1. amorphous Fe46Co21B19Si14: r²SCAN (remark: a learned potential made the glass) ρ 7.077 g/cm³, mean coordination number 11.9, average nearest-neighbor bond length 2.444 Å, ΔE_form -0.0725 eV/atom